DFT results

Crystal; Space group; Theory; Remark; Static relative permittivity
Ca₂AlSbO₆; C2/m; DFT-PBEsol; -; 19.1
CsRbTe; P4₂/mmc; DFT-r2SCAN; -; 5.9
Ag₂MgSiO₄; C2/m; DFT-PBEsol; -; 11.7
MgZn₄SeTe₄; Imm2; DFT-PBEsol; doubtful; 10.7